Calculated properties

Formula; Symmetry; Case; Method; Remark; Result
Cu₂AgMg; I4̄m2; (1 0 0) slab, 9.6 Å thick; r²SCAN; -; surface energy 1.25 J/m2
Pd₇MgSb₂As₂; C2/m; (0 0 1) slab, 15.0 Å thick; GGA-PBEsol; doubtful; WF 4.76 eV
H₂MnP₂O₇; C2/c; Au-for-Mn substitution (AuMn), substitution level 1/4; TPSS; -; "total magnetic moment per cell 14 μ_B; highest spin magnetic moment among all atomic sites 4.456 μ_B"
V₂Ti₂C₃; C2/m; -; GGA-PBEsol; without LO-TO splitting; ω_max(Γ) 734 cm-1
IrScY; P6̄2m; (101̄0) slab, 12.2 Å thick; HSE; -; electronic density of states near the Fermi level (within about 0.2 eV) 0.733 states/eV per atom
WTaSi₄; P4/mmm; -; DFT-LDA; doubtful: it includes the strain energy of another functional's geometry; ΔEf -0.46 eV per atom
VCr8; I4/mmm; (100) surface, 4.2 Å film; GGA-PBEsol; doubtful: the cells may be in different spin or electronic states, so their differences needn't come from the stated change; surface energy 3.88 J/m2
PtIn5; I4/mcm; -; HSE; -; calculated band-gap energy 0.00 eV
ZrHf₅N₆; P6̄; -; r²SCAN; -; ΔEf -1.72 eV per atom
ordered GeS₀.₂₅Se₀.₇₅; -; In-for-Ge substitution (InGe) (site 1 of 3) in a sheet, substitution level 1/16; GGA-PBEsol; doubtful; WF 4.09 eV
InAu₃Pd; C2/c; -; HSE; -; electronic density of states near the Fermi level (within about 0.4 eV) 0.236 states/eV per atom
3C-silicon carbide; -; Br-for-C substitution (BrC), 6.25% Br doping; CAM-B3LYP; doubtful: the moment doesn't fit the electron count, so bands are partly filled on this k-mesh; "calculated E_gap (HOMO-LUMO) 0.000 eV; total magnetic moment per cell 0.750 μ_B; highest spin magnetic moment among all atomic sites 0.019 μ_B"